| compound | symmetry | functional | result |
|---|---|---|---|
| hexagonal Co$_{4}$ScB | P6/mmm | DFT-r2SCAN | states at the Fermi level 0.93 per eV per atom |
| Ra4PbO5 | I4 | DFT-HSE06 | calculated band gap 3.49 eV |
| Zr2Be2Zn | Cmmm | DFT-r2SCAN | electrons per atom (filled shells, Zr 4d) 3.1; band centre from the Fermi level (filled shells, Zr 4d) -1.47 eV; electrons per atom (filled shells, Zn 3d) 9.9; band centre from the Fermi level (filled shells, Zn 3d) -6.92 eV |
| FeP3 | P-1 | DFT-r2SCAN | bulk modulus 153 GPa |